Computed values

Calculations on an O vacancy near the interface of SiO₂ on both polar faces of 4H-SiC (depth 4.0 Å from interface 1 into amorphous SiO₂, 4H-SiC Si face (0001), site bonded to 2 Si) with TASK (remark: one site in one model; one charge is only metastable; the same calculation in HSE06 missed its lab check) yield a transition level above valence band of 4H-SiC (+1/0) of -0.82 eV.